interstitial H in amorphous Ga-Zn oxide (Ga:Zn = 1:1), 162-atom sample no. 5
functional: HSE06 + transition-state theory with r2SCAN prefactors
remark: a learned potential made the glass; the activation energy is too high, to judge by measurements
Ea(D) of the defect (q = +1, 100–400 °C): 0.98 eV
log10 of the frequency factor D0 for diffusion in cm²/s, charge +1, 100–400 °C: -2.2

interstitial H in amorphous In-Ga-Zn oxide (In:Ga:Zn = 2:2:1), 168-atom sample no. 1
functional: HSE06 + transition-state theory with r2SCAN prefactors
remark: a learned potential made the glass; the activation energy is too high, to judge by measurements
Ea(D) of the defect (q = +1, 100–400 °C): 1.26 eV
log10 of the frequency factor D0 for diffusion in cm²/s, charge +1, 100–400 °C: -0.9